Formula	Space group	Theory	Remark	Result
AgNiPS$_4$	P2$_1$/c	r2SCAN+rVV10	-	density 3.97 g/cm³; energy above competing phases 65 meV/atom; cohesive energy 3.72 eV/atom
Al$_2$GeSb$_2$	P3m1	r2SCAN+rVV10	-	volume 27.9 Å³/atom
Ag$_3$SiZr	Cmcm	r²SCAN	-	density 8.38 g/cm³; energy above competing phases 62 meV/atom; cohesive energy 4.12 eV/atom; states at Fermi level 0.30 per eV per atom
IrO$_5$Ru	P4$_2$/mnm	r2SCAN+rVV10	the magnetic order is undecided	net moment 0.00 μB/atom